DFT results

TASK run on Si-site P near the boundary between SiO2 and polar-face 4H-SiC, within the 4H-SiC layer, 1.4 Å from its C-polar (000-1) face adjoining SiO2 at interface 2, site bonded to 4 C (remark: one site in one model; one charge is only metastable; the same calculation in HSE06 missed its lab check) finished: transition level above valence band of 4H-SiC (+1/-1) = 3.86 eV